At the G0W0 with spin-orbit coupling level, Na2W4O13 (P-1, triclinic) shows a calculated band gap of 4.98 eV.
At the r2SCAN0 level, Li2MgCl4 (Imma, orthorhombic) shows a calculated band gap of 8.07 eV.
According to r2SCAN+U, bixbyite Ti2O3 (Ia-3) has a calculated band gap of 0.57 eV. In the lab, Ti2O3 (phase not stated) shows a band gap of 0.2 eV (semiconducting phase below 390 K).
According to r2SCAN, Ni9Ge (R-3m, rhombohedral) has a calculated band gap of 0.00 eV.